DFT results

At the transition-state theory on rev-vdW-DF2//r²SCAN+rVV10 level, aniline adsorbed on clean (0001) facet of Co (0.84 nm² cell) (remark: this method missed its lab check on desorption) shows an activation energy of non-dissociative desorption at 250 °C (Arrhenius) of 1.79 eV, a base-10 logarithm of the rate constant for desorption of the intact molecule in s⁻¹ at 150 °C of -2.6, a base-10 logarithm of the rate constant for desorption of the intact molecule in s⁻¹ at 250 °C of 1.5, a base-10 logarithm of the rate constant for desorption of the intact molecule in s⁻¹ at 350 °C of 4.3 and a base-10 logarithm of the rate constant for desorption of the intact molecule in s⁻¹ at 450 °C of 6.2.